We ran RPBE//PBE0-D3(BJ) on the gas-phase reaction SiCl2(CH3)2 → SiCl2CH3 + CH3 (remark: not checked against measurements) and found that its ΔH_r(T = 298 K) is 337.8 kJ/mol.
When the gas-phase reaction cyclo[CH(CH3)CH2CH2CH2CH2CH2] → cyclo[C(CH3)CH2CH2CH2CH2CH2] + H is calculated with RPBE//PBE0-D3(BJ) (remark: not checked against measurements), the ΔH_r(T = 298 K) is 366.3 kJ/mol.
We ran PW6B95-D3(BJ)//ωB97X-D3(BJ) on the gas-phase reaction HfCpCl3 + Si(NH2)4 → Hf(NHSi(NH2)3)CpCl2 + HCl (second reactant: a molecular model of an amino group; surface modeled: silicon nitride) (remark: not checked against measurements; the pair has a much lower bound form, so the molecule may stay on the site instead; the new group bends back onto the metal, which a surface may not allow) and found that its ΔH_r(T = 298 K) is 19.0 kJ/mol.
We ran ωB97M(2)//PBE0-D3(BJ) on the gas-phase reaction cyclo[CH2CH2CH2CH2CHCH] → cyclo[CH2CH2CH2CHCHCH] + H (remark: not checked against measurements) and found that its ΔH_r(T = 298 K) is 352.9 kJ/mol.
When the gas-phase reaction MoCpEt(CO)3 + H2 → MoCpH(CO)3 + C2H6 is calculated with ωB97M-V//PBE0-D3(BJ) (remark: not checked against measurements), the 298 K reaction enthalpy is -95.6 kJ/mol, the G(products) − G(reactants) at 298 K and 1 bar is -111 kJ/mol, the G(products) − G(reactants) at 500 K and 1 bar is -121 kJ/mol and the G(products) − G(reactants) at 700 K and 1 bar is -129 kJ/mol.
We ran CCSD(T)//ωB97X-D3(BJ) on the gas-phase abstraction AlCl3 + SiH3 → AlCl2 + SiH3Cl and found that its ΔH_r(T = 298 K) is 32.1 kJ/mol.
When the gas-phase reaction IrHF4 → IrF3 + HF is calculated with r2SCAN-D4//PBE0-D3(BJ) (remark: not checked against measurements; spin-orbit coupling is treated only roughly; a ground state's spin is unsure), the 298 K reaction enthalpy is 79.8 kJ/mol.
When the gas-phase reaction Zn(OMe)2 → ZnH(OMe) + HCHO is calculated with ωB97M(2)//PBE0-D3(BJ) (remark: not checked against measurements), the 298 K reaction enthalpy is 98.2 kJ/mol.
We ran ωB97M-V//PBE0-D3(BJ) on the gas-phase reaction BiCl3 + NH3 → BiCl2(NH2) + HCl (remark: not checked against measurements) and found that its 298 K reaction enthalpy is 79.7 kJ/mol, its G(products) − G(reactants) at 298 K and 1 bar is 76 kJ/mol, its G(products) − G(reactants) at 500 K and 1 bar is 74 kJ/mol and its G(products) − G(reactants) at 700 K and 1 bar is 71 kJ/mol.
When the gas-phase reaction CH3CH(CH3)OH → CH3C(CH3)OH + H is calculated with ωB97M(2)//PBE0-D3(BJ) (remark: not checked against measurements), the ΔH_r(T = 298 K) is 393.5 kJ/mol.
We ran rev-vdW-DF2//PBE0-D3(BJ) on the gas-phase reaction cyclo[C(CH3)CH2CH2CH2CH] → cyclo[C(CH3)CH2CH2CHCH] + H (remark: not checked against measurements) and found that its ΔH_r(T = 298 K) is 338.8 kJ/mol.
When the gas-phase reaction Al(CH3CH(CH3)O)(CH3)2 + SiH3NHSiH3 → Al(CH3CH(CH3)O)(N(SiH3)2)(CH3) + CH4 (second reactant: a molecular model of an imide bridge; surface modeled: silicon nitride) is calculated with PBE0-D3(BJ)//ωB97X-D3(BJ) (remark: not checked against measurements), the ΔH_r(T = 298 K) is -108.5 kJ/mol.
We ran PBE0-D3(BJ) on the gas-phase reaction BHF2 → BF2 + H (remark: not checked against measurements) and found that its ΔH_r(T = 298 K) is 435.2 kJ/mol and its reaction entropy at 298 K and 1 bar is 117 J/(mol K).
We ran CCSD(T)//ωB97X-D3(BJ) on the gas-phase ligand exchange Zn(CH3)2 + AlCl3 → Zn(CH3)Cl + Al(CH3)Cl2 (remark: not checked against measurements) and found that its ΔH_r(T = 298 K) is -14.0 kJ/mol.
When the gas-phase reaction Al(CH3CH(CH3)O)(N(CH3)2)2 → AlH(CH3CH(CH3)O)(N(CH3)2) + CH3NCH2 is calculated with ωB97M-V//PBE0-D3(BJ) (remark: not checked against measurements), the ΔH_r(T = 298 K) is 164.7 kJ/mol.
When the gas-phase reaction Al(C2H5)2(EtCp) → Al(C2H5)2(CH3) + cyclo[C(CH2)CHCHCHCH] is calculated with ωB97M(2)//PBE0-D3(BJ) (remark: not checked against measurements), the ΔH_r(T = 298 K) is 159.9 kJ/mol.
When YCl3 + Si2H6 → YHCl2 + SiH3SiH2Cl (gas-phase ligand exchange) is calculated with ωB97M-V//ωB97X-D3(BJ) (remark: not checked against measurements), the ΔH_r(T = 298 K) is 142.3 kJ/mol, the ΔG of reaction at 100 °C and 1 bar is 131.4 kJ/mol, the ΔG of reaction at 200 °C and 1 bar is 128.2 kJ/mol, the ΔG of reaction at 300 °C and 1 bar is 124.8 kJ/mol and the ΔG of reaction at 400 °C and 1 bar is 121.3 kJ/mol.
When the gas-phase reaction B(NEtMe)3 → B(NHMe)(NEtMe)2 + C2H4 is calculated with r2SCAN-D4//PBE0-D3(BJ) (remark: not checked against measurements), the 298 K reaction enthalpy is 80.4 kJ/mol.
We ran CCSD(T)//ωB97X-D3(BJ) on the silyl-transfer reaction Ga(CH3)3 + Si2H6 → Ga(SiH3)(CH3)2 + SiH3CH3 in the gas phase (remark: not checked against measurements) and found that its ΔH_r(T = 298 K) is -18.8 kJ/mol.
We ran CCSD(T)//PBE0-D3(BJ) on the gas-phase reaction Hf(nBu)Cl3 → HfHCl3 + C4H8 (C4H8: 1-butene) (remark: not checked against measurements) and found that its 298 K reaction enthalpy is 129.1 kJ/mol.
When RhCl(PF3)2 + BH3 → RhH(PF3)2 + BH2Cl (gas-phase ligand exchange) is calculated with PW6B95-D3(BJ)//ωB97X-D3(BJ) (remark: not checked against measurements), the ΔH_r(T = 298 K) is -5.5 kJ/mol.
We ran PBE0-D3(BJ) on the gas-phase reaction BiH2Cl → BiH + HCl (remark: not checked against measurements; spin-orbit coupling is treated only roughly) and found that its 298 K reaction enthalpy is 76.7 kJ/mol and its reaction entropy at 298 K and 1 bar is 113 J/(mol K).
When the gas-phase reaction Hf(CH3O)(MeCp)2(CH3) + cyclo[OSiH2OSiH2] → Hf(OSiH2OSiH2OCH3)(MeCp)2(CH3) (second reactant: a molecular model of a siloxane ring of two Si; surface modeled: silica) is calculated with PW6B95-D3(BJ)//ωB97X-D3(BJ) (remark: not checked against measurements), the ΔH_r(T = 298 K) is -161.9 kJ/mol.
We ran ωB97M-V//PBE0-D3(BJ) on the gas-phase reaction YF3 + H2O → YF2(OH) + HF (remark: not checked against measurements) and found that its 298 K reaction enthalpy is 53.6 kJ/mol, its G(products) − G(reactants) at 298 K and 1 bar is 52 kJ/mol, its G(products) − G(reactants) at 500 K and 1 bar is 51 kJ/mol and its G(products) − G(reactants) at 700 K and 1 bar is 49 kJ/mol.
When HfCl4 + SiH2I2 → HfCl3I + SiH2ClI (gas-phase ligand exchange) is calculated with ωB97M-V//ωB97X-D3(BJ) (remark: not checked against measurements), the ΔH_r(T = 298 K) is 3.0 kJ/mol, the ΔG of reaction at 100 °C and 1 bar is -2.3 kJ/mol, the ΔG of reaction at 200 °C and 1 bar is -3.6 kJ/mol, the ΔG of reaction at 300 °C and 1 bar is -4.8 kJ/mol and the ΔG of reaction at 400 °C and 1 bar is -6.0 kJ/mol.
When the gas-phase reaction AlH2(acac) → AlH(acac) + H (acac: acetylacetonate) is calculated with PBE0-D3(BJ) (remark: not checked against measurements), the ΔH_r(T = 298 K) is 330.2 kJ/mol and the reaction entropy at 298 K and 1 bar is 109 J/(mol K).
When the gas-phase reaction Ag(NEtMe) → Ag(NHMe) + C2H4 is calculated with ωB97M(2)//PBE0-D3(BJ) (remark: not checked against measurements), the 298 K reaction enthalpy is 86.9 kJ/mol.
We ran CCSD(T)//ωB97X-D3(BJ) on the gas-phase reaction Al(CH3CH(CH3)O)(CH3)2 + SiH(NH2)3 → AlH(CH3)2 + Si(NH2)3(OCH(CH3)2) (second reactant: a molecular model of a hydride on nitride; surface modeled: silicon nitride) (remark: not checked against measurements) and found that its ΔH_r(T = 298 K) is 22.7 kJ/mol.
We ran r2SCAN-D4//PBE0-D3(BJ) on the gas-phase reaction MoO2(iPr-amd)2 + NH3 → MoO2(NH2)(iPr-amd) + HiPr-amd (iPr-amd: N,N'-diisopropylacetamidinato) (remark: not checked against measurements) and found that its 298 K reaction enthalpy is 51.3 kJ/mol.
When the gas-phase oxidative addition IrCl(CO)2 + SiH2Cl2 → IrH(SiHCl2)Cl(CO)2 is calculated with r2SCAN-D4//ωB97X-D3(BJ) (remark: the same calculation in ωB97M-V missed its lab check on transition metals' reaction enthalpies), the ΔH_r(T = 298 K) is -119.0 kJ/mol.
We ran r2SCAN-D4//PBE0-D3(BJ) on the gas-phase reaction ZrF3 → ZrF2 + F (remark: not checked against measurements; a ground state's spin is unsure) and found that its ΔH_r(T = 298 K) is 670.2 kJ/mol.
When the gas-phase protolysis Co(acac)2 + HCOOH → Co(HCOO)(acac) + Hacac (Hacac: acetylacetone (enol), acac: acetylacetonate) is calculated with ωB97M-V//ωB97X-D3(BJ) (remark: this method missed its lab check on transition metals' reaction enthalpies), the ΔH_r(T = 298 K) is 35.3 kJ/mol, the ΔG of reaction at 100 °C and 1 bar is 27.8 kJ/mol, the ΔG of reaction at 200 °C and 1 bar is 25.6 kJ/mol, the ΔG of reaction at 300 °C and 1 bar is 23.4 kJ/mol and the ΔG of reaction at 400 °C and 1 bar is 21.2 kJ/mol.